cubic vanadium metal (space group Im-3m) by GGA-PBEsol => lattice constant a 2.968 Å, density 6.472 g/cm³, mean distance to the nearest neighbour 2.570 Å [experiment: a = 3.039 Å (bcc), density 6100 kg/m³, or 6.1 g/cm³ (at STP)]
hcp aluminium (space group P6_3/mmc) by PBE+rVV10L => lowest optical phonon at the zone centre (negative if imaginary) 132.7 cm⁻¹